Calculated properties

When LiCuGa2Te4 (I-4) is calculated with perturbation theory (r2SCAN), the ε_∞ (AMSET input) is 9.0.